Computed values

When Hf substituting for Ti in ZrTiH2 (Pmmm) (1 in 8) is calculated with PBE (remark: doubtful: it includes the strain energy of another functional's geometry), the substitution energy E$_{sub}$ is -0.07 eV.
We ran PET-OMat-S (machine-learned potential) on substitutional iodine on the tellurium site (I$_{\mathrm{Te}}$) (site 1 of 2) in ordered Y$_2$Se$_{0.5}$S$_{0.5}$Te$_2$ (Imm2, #44) (substitution level 1/12) and found that its substitution energy E$_{sub}$ is -0.06 eV.
We ran PBEsol on substitutional chlorine on the sulfur site (Cl$_{\mathrm{S}}$) (site 2 of 6) in Mg2 Pb3 S6 Sn1 (P3m1, #156) (substitution level 1/18) (remark: doubtful: it includes the strain energy of another functional's geometry) and found that its substitution energy E$_{sub}$ is -0.23 eV.
When Zr substituting for Hf in C15 HfZn2 (Fd-3m) (1 in 8) is calculated with PBE (remark: doubtful: it includes the strain energy of another functional's geometry), the substitution energy E$_{sub}$ is -0.24 eV.
We ran PBEsol on Hg substituting for Cu (site 1 of 2) in Cu3PTe4 (I-42m) (1 in 12) and found that its substitution energy E$_{sub}$ is 0.20 eV.
We ran SevenNet-l3i5+D3(BJ) (machine-learned potential) on a substitutional silicon atom (Si$_{\mathrm{Ge}}$) in hexagonal-diamond germanium (P6$_3$/mmc, #194) (substitution level 1/36) and found that its substitution energy E$_{sub}$ is 0.02 eV.
When Ag substituting for Li (next to 2 Fe, 4 Li and 4 N) in Li3FeN2 (C2/c) (1 in 12) is calculated with PBEsol (remark: doubtful: it includes the strain energy of another functional's geometry), the substitution energy E$_{sub}$ is 3.24 eV.
When substitutional cesium on the barium site (Cs$_{\mathrm{Ba}}$) in ordered Ba$_{0.5}$Sr$_{0.5}$O (P4/mmm, #123) (substitution level 1/8) is calculated with PBE, the substitution energy E$_{sub}$ is 4.05 eV.